DFT results

According to r²SCAN, In₃O [P-3m1] has a bulk modulus B0 of 53 GPa.
At the r²SCAN level, indium monosulfide [R-3m] shows a bulk modulus B0 of 52 GPa.